Computed values

Task: estimate the ωB97M-V//ωB97X-D3(BJ) result for gaseous Mo(PhEt)(CO)2 (name: dicarbonyl(ethylbenzene)molybdenum).
Answer: electronic energy difference (triplet minus singlet) 0.38 eV

Q: What does PBE0-D3(BJ)//ωB97X-D3(BJ) give for gaseous ScF2⁻ (singlet, anion of: scandium difluoride)?
A: The electronic energy difference (triplet minus singlet) is 0.35 eV.